* uncovered (0001) face of ruthenium, surface Ru atom (bonded to 9 Ru, and to Cl of the adsorbate; level with the adsorbate-free surface's top heavy atom; one of 7 alike) beside the adsorbed product of the step WCl4* → WCl3* + Cl* (earlier: WCl5 dissociates at its bond to Cl), coverage = 0.99/nm2: r2SCAN+rVV10 (remark: the product may have lower forms) smallest bonded Ru–Ru distance 2.56 Å, longest Ru-Ru bond distance 2.73 Å, length of the Ru-Cl bond to the adsorbed species 2.47 Å